formula	space group	case	method	remark	ΔE<sub>f</sub> [eV]
Sn<sub>2</sub>S<sub>3</sub>Se	P3m1	neutral S<sub>Se</sub> center (site 1 of 2), 36-atom supercell, referenced to the pure elements	PBE+D3(BJ)	-	-0.31
LiGaSiO<sub>4</sub>	C2/m	neutral V<sub>O</sub> center (4-fold site), 28-atom supercell, referenced to the pure elements	DFT-r2SCAN	-	5.67
MgZnO<sub>2</sub>	P3m1	neutral V<sub>Mg</sub> center (site 3 of 3), 36-atom supercell, referenced to the pure elements	MACE-MPA-0 (machine-learned potential)	-	7.08
Bi<sub>2</sub>Se<sub>3</sub>O<sub>10</sub>	C2/c	neutral V<sub>Se</sub> center (4-fold site), 30-atom supercell, referenced to the pure elements	revPBE+D3(BJ)	doubtful: it includes the strain energy of another functional's geometry	5.25